Simulation summary

NbW2S4Se2 (Cm) by PBE+D3(BJ) => density of states within about 0.2 eV of the Fermi energy 0.344 states/eV per atom